diamond cubic silicon (Fd3̄m), S_Si-S_Si pair, charge state 0 by r²SCAN (remark: such values missed their lab check; one k-point can split like atoms by about 0.3 eV; the frozen core may make Si's shifts 10 to 20% too large) → initial-state Si 2p core-level binding-energy shift relative to the perfect crystal, averaged over 6 atoms 3.1 Å from the defect center 0.70 eV, initial-state Si 2p core-level binding-energy shift relative to the perfect crystal, averaged over 4 atoms 4.0 Å from the defect center 0.15 eV, initial-state Si 2p core-level binding-energy shift relative to the perfect crystal, averaged over 6 atoms 4.9 Å from the defect center 0.01 eV